DFT results

## CaRuRhC2 (I-4m2), (1 0 0) face, 11.1 Å slab
rev-vdW-DF2 results
remark: doubtful: it includes the strain energy of another functional's geometry
specific surface energy: 1.67 J/m2

## HoCuPb (P6_3mc), (11-20) face, 4.6 Å slab
GGA-PBEsol results
specific surface energy: 1.07 J/m2

## Zr2PdAl2 (P4/mbm), (100) surface, 19.4 Å film
SevenNet-l3i5 (machine-learned potential) results
specific surface energy: 1.41 J/m2

## Mg8Bi (I4/mmm), (101) surface, 12.1 Å film
r2SCAN meta-GGA results
specific surface energy: 0.71 J/m2

## Mg2Cd3S3Se2 (Imm2), (1 0 0) face, 4.2 Å slab
r²SCAN+SOC results
remark: doubtful: it includes the strain energy of another functional's geometry
specific surface energy: 0.42 J/m2

## Ba2SrS3 (Immm), (1 0 0) face, 11.0 Å slab
r²SCAN+D4 results
remark: doubtful: it includes the strain energy of another functional's geometry
specific surface energy: 0.86 J/m2

## YCu4Zn2 (I4/mmm), (100) surface, 15.9 Å film
vdW-DF-cx results
remark: doubtful: it includes the strain energy of another functional's geometry
specific surface energy: 2.00 J/m2

## SrAg2GaS4 (I-42m), (1 0 0) face, 10.1 Å slab
r²SCAN+D3(BJ) results
remark: doubtful: it includes the strain energy of another functional's geometry
specific surface energy: 0.64 J/m2

## SrH4N2 (I4_1/amd), (1 1 0) face, 5.8 Å slab
SevenNet-0 (machine-learned potential) results
specific surface energy: 0.25 J/m2

## CrFe2Pd8 (C2/m), (1 0 0) face, 13.2 Å slab
r2SCAN meta-GGA results
remark: not the ground state
specific surface energy: 1.90 J/m2

## InGaPSb (P3m1), (11-20) face, 8.4 Å slab
r2SCAN meta-GGA results
remark: doubtful: it includes the strain energy of another functional's geometry
specific surface energy: 0.23 J/m2

## OsRuP4 (P2/m), (1 1 0) face, 5.0 Å slab
r2SCAN meta-GGA results
specific surface energy: 1.09 J/m2